Computed values

HISS gives Ba3Al2Ge2 (space group Immm, no. 71) (remark: without LO-TO splitting) a highest optical phonon frequency at Γ of 380 cm-1.
hybrid DFT (HSE06) predicts that Ca2TeF2 (space group P-3m1, no. 164) ((11-20) in-plane biaxial strain of -0.5%) has a (11-20) out-of-plane strain of 0.510 %.
DFT (r2SCAN) gives Y4Ag2ZnGa (space group R-3m) (+3.38% shear strain between [1-100] and [11-20]) a DOS within ~0.2 eV of EF of 0.642 states/eV per atom, a strain-induced change in total energy of 2.774 meV/atom and a shear component of the stress tensor of 1.129 GPa.
PBEsol+DMFT predicts that manganese(III) sulfide (Mn2S3) (space group R-3c, no. 167) ((0001) in-plane biaxial strain of -0.5%) has a largest lasting magnetic moment of any d shell in the paramagnetic regime of 2.110 μ_B and a largest equal-time local magnetic moment of any d shell of 2.676 μ_B.
DFT (r2SCAN) gives Pd8Sn2Bi (space group C2/m, no. 12) a formation enthalpy of -0.39 eV atom⁻¹.
DFT (PBEsol) gives molybdenum trichloride (MoCl3) (space group Pm-3m, no. 221) (under an applied pressure of 0.5 GPa) a n(193 nm) of 1.227.
DFT (r2SCAN) gives BeHgSn2As4 (space group I-4, no. 82) (remark: doubtful: the gap is so narrow that the bands may be crossed or inverted) a computed band-gap energy of 0.12 eV.
PET-OMat-S+D3(BJ) (machine-learned potential) predicts that RbGeBiI6 (space group P312, no. 149) (remark: without LO-TO splitting) has a highest optical phonon frequency at Γ of 146 cm-1.
DFT (r2SCAN) gives Ba4SiGe3 (space group Cm, no. 8) a density of 5.045 g/cc, a mean nearest-neighbour distance of 3.010 Å, a unit-cell parameter a of 10.16 Å, a unit-cell edge length b of 8.549 Å, a lattice parameter c of 6.542 Å and an angle β between the conventional lattice vectors a and c of 112.8 deg.
PET-OMat-S (machine-learned potential) gives Au2InGaTe4 (space group I-42m, no. 121) a formation enthalpy of -0.24 eV atom⁻¹.
DFT (LDA) predicts that Zr6Zn7 (space group R-3m, no. 166) (remark: doubtful: it includes the strain energy of another functional's geometry) has a formation enthalpy of -0.29 eV atom⁻¹.
SevenNet-0 (machine-learned potential) gives HfIrNi (space group Cmcm) a G_Hill of 37.12 GPa, a Hill Young's modulus EH of 104.7 GPa, a Hill-averaged Poisson ratio of 0.411, a longitudinal sound velocity vl (polycrystalline) of 4.028 km s⁻¹, a transverse elastic wave velocity in the polycrystal of 1.568 km s⁻¹ and an elastic Debye temperature θD of 211.2 K.
r2SCAN+rVV10 gives Rb2KNF6 (space group Fm-3m, no. 225) a formation enthalpy of -1.76 eV atom⁻¹.
DFT (r2SCAN) predicts that HfAlGe (space group Cmcm, no. 63) has a formation enthalpy of -0.46 eV atom⁻¹.
CHGNet 0.3.0 (machine-learned potential) gives SrNiCoSn2 (space group P4/nmm) (+1% biaxial strain in the (001) plane) a strain-induced change in total energy of 0.867 meV/atom and a direction-averaged in-plane stress σip (positive for tension) of 0.699 GPa.
PET-OMat-S (machine-learned potential) predicts that Sn3Ge3Se5Te (space group P4mm, no. 99) has a formation enthalpy of -0.29 eV atom⁻¹.